Computed values

crystal & space group & case & measured & theory & remark & result \\
\hline
orthorhombic ZnGeN2 & Pna21 & +1% biaxial strain in the (001) plane & unstrained ZnGeN2 (Pna21): band gap 3.2 eV & r²SCAN & - & calculated energy gap 2.1 eV \\
In$_8$Te$_4$Se$_3$S & - & 2D sheet, biaxially strained in plane by +3% & - & PBE0@PBE & - & calculated energy gap 2.3 eV \\
Pb3ZrNb2O9 & Pm & on the lattice of Pb3ZrTi2O9 & - & PBEsol & - & N(E) within ~0.4 eV of E$_F$ 0.298 states/eV per atom \\
GaBNP & P3m1 & - & - & PET-OMat-S (machine-learned potential) & doubtful: it includes the strain energy of another functional's geometry & heat of formation -0.3 eV per atom \\